orthorhombic MgZnO₂ (space group Pmc2₁, No. 26), Na substitutional on Zn, an ordered alloy by r2SCAN with HSE06 band edges + a polaron self-interaction correction (remark: this method missed its lab check on levels) -> zero-phonon transition energy for electron capture by the q = 0 defect 2.68 eV, Franck–Condon shift for electron capture at charge 0 0.80 eV, average phonon energy ⟨ħω⟩ for electron trapping at a defect of charge 0 57 meV, S (Huang–Rhys, lower bound) for e⁻ capture at q = 0 13.9, classical NMP barrier (e⁻ capture, initial charge state 0) 1.11 eV, emission linewidth at 300 K for electron capture by the 0 charge state 0.56 eV
cubic MgZn₇Se₈ (space group F4̄3m, No. 216), Ir substitutional on Mg, an ordered alloy by HSE06 hybrid DFT -> zero-phonon transition energy for electron capture by the q = +1 defect 1.71 eV, Franck–Condon shift for electron capture at charge +1 0.37 eV, average phonon energy ⟨ħω⟩ for electron trapping at a defect of charge +1 25 meV, S (Huang–Rhys, lower bound) for e⁻ capture at q = +1 15.0, classical NMP barrier (e⁻ capture, initial charge state +1) 1.22 eV, luminescence peak if a centre of charge +1 captures an electron radiatively 1.34 eV
monoclinic YAl₃N₄ (space group Cm, No. 8), Rh substitutional on Y, an ordered alloy by r2SCAN with HSE06 band edges -> ZPL for capture of a valence-band hole (initial charge state 0) 1.89 eV, lattice relaxation energy for hole capture by the 0 charge state 0.47 eV, mean phonon energy of the q → q + 1 hole-capture transition with q = 0 73 meV, S (Huang–Rhys, lower bound) for h⁺ capture at q = 0 6.4, classical NMP hole-capture barrier (initial charge state 0) 1.08 eV, luminescence band width at 300 K for capture of a hole by the defect with charge 0 0.46 eV
stibnite Sb2S3 (space group Pnma), interstitial As by r2SCAN+rVV10 with HSE06 band edges (remark: a lower state may be missing) -> zero-phonon transition energy for electron capture by the q = 0 defect 1.00 eV, Franck–Condon shift for electron capture at charge 0 0.67 eV
tetragonal hafnium dioxide, Co substitutional on Hf by DD-RSH-CAM (remark: this method missed its lab check on levels) -> zero-phonon transition energy for electron capture by the q = -1 defect 4.68 eV, Franck–Condon shift for electron capture at charge -1 1.43 eV, average phonon energy ⟨ħω⟩ for electron trapping at a defect of charge -1 67 meV, S (Huang–Rhys, lower bound) for e⁻ capture at q = -1 21.3, classical NMP barrier (e⁻ capture, initial charge state -1) 1.86 eV, luminescence peak if a centre of charge -1 captures an electron radiatively 3.26 eV
tetragonal GaAlSb₂ (space group P4̄m2, No. 115), Pt substitutional on Al, an ordered alloy by HSE06 hybrid DFT (remark: a charge may not be stable) -> zero-phonon transition energy for electron capture by the q = 0 defect 0.65 eV, Franck–Condon shift for electron capture at charge 0 0.14 eV, average phonon energy ⟨ħω⟩ for electron trapping at a defect of charge 0 15 meV, S (Huang–Rhys, lower bound) for e⁻ capture at q = 0 9.6, classical NMP barrier (e⁻ capture, initial charge state 0) 0.44 eV, luminescence peak if a centre of charge 0 captures an electron radiatively 0.50 eV